{"formula": "Ir8Ni3", "sg": "C2/m", "case": "at 2.5 GPa", "xc": "r2SCAN", "maximum first-shell Ir–neighbour separation r_max [Å]": 2.718, "volume change [%]": -0.728}
{"formula": "IrNiPd4", "sg": "Amm2, #38", "xc": "PBEsol", "maximum first-shell Ir–neighbour separation r_max [Å]": 2.743}